Computed values

We ran DFT-r2SCAN on SrCrTiO₆ in No. 2 and found that its V/N is 14.4 Å3/atom. We ran DFT-r2SCAN on NaAuHfO₃ in No. 14 and found that its theoretical minimum direct energy gap is 2.75 eV. We ran DFT-r2SCAN on SrO (strontia) in No. 221 and found that its ρ is 5.76 g/cm³, its E_compound − E_competing phases is 381 meV per atom and its crystal binding energy relative to isolated atoms is 4.91 eV/atom. Measurements on SrO (Fm-3m) find a cohesive energy of 1002 kJ/mol (atomization energy of the solid, per formula unit). Measurements on SrO (rock salt, Fm-3m) find a density of 5.009 g/cm³ (polycrystal). We ran r2SCAN+rVV10 on Sc₂Ag₃Sb₃ in No. 161 and found that its total magnetic moment per atom is 0.00 Bohr magnetons per atom.